When an In atom (neighbours O at 2.08, 2.11, 2.17, 2.18, 2.26 and 2.28 Å; nearest metal In at 3.09 Å; 2.71 Å from the defect) at interstitial H (charge +1; as a hydroxyl; nearest metals In at 2.7 Å, In at 2.8 Å, Zn at 2.9 Å, Zn at 2.9 Å and Ga at 3.1 Å) in amorphous In-Ga-Zn oxide (In:Ga:Zn = 1:1:2) is calculated with LAK on r2SCAN geometries (remark: such values missed their lab check, which had only other elements; a learned potential made the glass), the ¹¹⁵In C_Q is -98 MHz and the η$_{Q}$ is 0.53. We ran r²SCAN on BeTe in F-43m (in shear on (111) along [11-2], other stresses relaxed) and found that its volume strain ε$_{V}$ under 21% applied shear strain is -0.4 %, its volume strain ε$_{V}$ under 24.5% applied shear strain is -0.6 %, its volume strain ε$_{V}$ under 28% applied shear strain is -0.9 %, its volume strain ε$_{V}$ under 31.5% applied shear strain is -1.2 %, its volume strain ε$_{V}$ under 35% applied shear strain is -1.5 % and its volume strain ε$_{V}$ under 38.5% applied shear strain is -1.8 %. When an N atom (bonded to 3 Si, and to Ge of the surface) of intact adsorbed trisilylamine on clean Ge(100)-p(2×2) with buckled dimers (areal coverage of 0.78 per square nanometer) is calculated with r2SCAN+rVV10 (remark: at best metastable, as a reacted form is lower), the N-Si bond length (min) is 1.79 Å, the longest N–Si bond is 1.81 Å, the N–Ge(surf) bond length is 2.21 Å and the vertical distance above the highest heavy atom of the adsorbate-free surface is 1.5 Å. When the band of the rock of CH3 bonded to C (mixed with the C-C stretch of CH3 bonded to C; one mode per cell) at the reacting site before the step (O)2Hf(NEtMe)2* + H2O → (O)2Hf(NEtMe)(OH)* + HNEtMe (earlier: Hf(NEtMe)4 binds at O-H and loses NEtMe as HNEtMe, then the grafted group loses NEtMe as HNEtMe to another O-H) on OH-terminated amorphous SiO$_{2}$ (4.1 OH nm⁻²) (slab model with a cell area of 1.5 nm²) is calculated with rev-vdW-DF2 (remark: such values missed their lab check in r2SCAN+rVV10; one small patch, and a learned potential made the glass), the vibrational frequency in the harmonic approximation is 1045 cm⁻¹. We ran HISS on a threefold-coordinated Al with a dangling bond (bonded to three N) near Si$_{3}$N$_{4}$/Al$_{0.25}$Ga$_{0.75}$N interfaces on polar Al$_{0.25}$Ga$_{0.75}$N faces (0.7 Å into the Al0.25Ga0.75N from interface 1, the metal face, (0001), of Al0.25Ga0.75N against Si3N4, total charge 0, reaction: Al-H + HF → Al-F + H2) (remark: one path at one site in one model; not checked against measurements) and found that its reaction energy from isolated reactants to isolated products is -1.82 eV. When $\mathrm{In_{Hf}}$-$\mathrm{H_{i}}$ in monoclinic HfO$_{2}$ (charge -1, spin 1/2, about C1 symmetry, nucleus: Hf with 7 O at 2.07 to 2.25 Å, 3.2 Å from the atom with the most spin) is calculated with DD-PBE0 on HSE06 geometries (remark: this charge is never the stable one), the net spin within the atom's Voronoi cell is 0.159 electrons. We ran ωB97M-V/SMD//B3LYP-D4 on the first transition state in the aqueous cleavage of the Si-O bond of Si(C6H5)(OH)2-OSiH3 (a cluster model of a low-k film or a silane's monolayer) by HF with H3O⁺ (3 further explicit waters, etchant at 1 mol/L, its parts already together, associative path; at this point: Si-F forms and 2 H transfers) and found that its Wiberg index of the scissile Si–O bond to the leaving group is 0.74, its q$_{IAO}$(central Si) is 1.81 e, its net atomic charge of the leaving O from IAO population analysis is -1.00 e and its forming-bond Si–F Wiberg index is 0.23. We ran PBEsol on HSE06 geometries on $\mathrm{Mg_{In}}$-$\mathrm{Mg_{In}}$ in cubic In$_{2}$O$_{3}$ (q = -1, S = 1/2, 6-fold and 6-fold coordinated In sites with mean O–In distances of 2.18 and 2.19 Å, approximate C1 symmetry) (remark: this charge is never the stable one) and found that its total spin population on the In atoms is -0.01 electrons, its total spin population on the Mg atoms is -0.01 electrons and its total spin population on the O atoms is 1.01 electrons. When Mn on Ga's site next to a vacancy of N in wurtzite GaN in P63mc (charge 0, spin 5/2, about Cs symmetry, nucleus: Ga with 4 N at 1.92 to 1.97 Å, 3.25 Å from the atom with the most spin, mean of 2 alike) is calculated with r2SCAN on HSE06 geometries (remark: the isotropic part lacks core polarization; in a test radical the isotropic part was over 25% off the all-electron value), the A$_{iso}$(⁶⁹Ga) is 9.70 MHz and the axial hyperfine coupling constant b of ⁶⁹Ga (with A∥ = a + 2b) is 0.69 MHz. When Al on Si's site next to N on O's site in HfSiO4 in I41/amd (in its lowest form at each charge) is calculated with r²SCAN (remark: not checked against measurements), the defect relaxation volume in charge state +3 at E$_{F}$ = E$_{VBM}$ is 7.5 Å³ and the V$_{rel}$ (q = +3, E$_{F}$ = CBM) is 19.4 Å³. We ran r2SCAN+rVV10 on a free-standing (100) film of 6 cation layers cut from antipolar orthorhombic (Pbca) Hf0.5Zr0.5O2 (indexed on a 10.0 × 5.2 × 5.1 Å cell, Hf and Zr in alternate planes, with 2 × (O added as a peroxide) on each face per 27 Å² cell) (remark: not checked against measurements) and found that its surface stress component parallel to the 5.06 Å lattice vector (positive = tensile) is -1.80 N/m, its transverse surface stress (90° to the 5.06 Å cell axis, tensile > 0) is -0.23 N/m and its absolute shear surface stress along the 5.06 Å lattice vector is 0.00 N/m. We ran HSE06 ΔSCF on r2SCAN geometries on the metal atom (of those within 4 Å) whose 1s level changes most at an O vacancy (charge +2) in amorphous phase of In-Ga-Zn-O with 1:3:6 cation stoichiometry (remark: not checked against measurements; a learned potential made the glass; some sites aren't minima in HSE06; some sites include a lasting rearrangement of the glass) and found that its dispersion (1 s.d.) of zinc 2p core-level shifts among the 24 such sites occupied by zinc is 0.43 eV. When an O atom (bonded to 1 Ga and 2 Zn; 3.81 Å from the defect) at interstitial H (charge -1; as a hydroxyl; nearest metals Ga at 2.4 Å, Zn at 2.5 Å, Zn at 2.6 Å, Zn at 2.6 Å and Ga at 2.7 Å) in amorphous gallium zinc oxide with an atomic Ga:Zn ratio of 2:1 is calculated with LAK on r2SCAN geometries (remark: such values missed their lab check; a learned potential made the glass; metals trap two of the electrons; includes a lasting rearrangement of the glass), the nuclear quadrupole coupling constant C_Q of ¹⁷O is 4.72 MHz. We ran r2SCAN molecular dynamics on the recoil ejection of F from the surface of Si(111):H (1 H per top Si) + 2.6 HF/nm² (kick along the outward normal to the F atom, which has 1 F-Si bond to the surface and is outermost, 1.15 nm² cell at 0 K, one trajectory after a recoil of 4.881 eV, the departing fragment being the kicked atoms with any ligands that hung on them, less any that have broken away) and found that its normal-component kinetic energy of the leaving fragment at 7.88 fs is 3.95 eV, its normal-component kinetic energy of the leaving fragment at 16.75 fs is 2.17 eV, its normal-component kinetic energy of the leaving fragment at 33.25 fs is 0.17 eV, its normal-component kinetic energy of the leaving fragment at 55.75 fs is 0.88 eV and its normal-component kinetic energy of the leaving fragment at 142.75 fs is 0.07 eV. We ran transition-state theory on r2SCAN+rVV10 on the reaction O-H* + Ti(NMe2)4 → O-Ti(NMe2)3* + HNMe2 (first ligand exchange) on 4H-SiC(0001) with 1 ML OH (one per top Si atom) (0.98 nm² simulation cell) (remark: this method missed its lab check on barriers; on the hexagonally stacked one of this polytype's two terraces) and found that its log10[k(100 °C)/s⁻¹], starting from the adsorbed state is 11.0, its log10[k(200 °C)/s⁻¹], starting from the adsorbed state is 11.3, its log10[k(300 °C)/s⁻¹], starting from the adsorbed state is 11.4 and its log10[k(400 °C)/s⁻¹], starting from the adsorbed state is 11.6. When the reaction SiH3(NiPr2) → SiH3* + NiPr2* (dissociative adsorption) on bare anatase TiO$_{2}$(101) (computational cell spanning 1.16 nm^2) is calculated with r2SCAN+rVV10, the d(Si–O) of the new bond in the product is 1.65 Å and the d(N–Ti) of the new bond in the product is 1.91 Å.